short-circuited TiN(111)/Pca2_1-Hf₀.₅Zr₀.₅O₂(001)/TiN(111) heterostructure with each electrode terminated by its Ti plane, 8 cation planes thick, ordered alloy, rock-salt TiN strained to fit the film, abrupt single-domain model, polarization counted from cubic fluorite, with W in place of all the outermost cations and 1 O added for each outermost cation at its top interface, at the top electrode / r2SCAN+rVV10 (remark: this method missed its lab check; sensitive to spin; includes any change in the interface's bonding) / change in the interfacial barrier EC − EF on ferroelectric switching (P away from minus toward the electrode): -0.05 eV / λ_eff: -0.004 Å